Computed values

| crystal | symmetry | method | remark | energy of mixing from Ag3SO4F and Li3SO4F in the P-43m structure [meV/atom] |
|---|---|---|---|---|
| LiAg2SO4F | P-42m | r²SCAN | doubtful: the cell and its end members may not have kept one structure | 20.60 |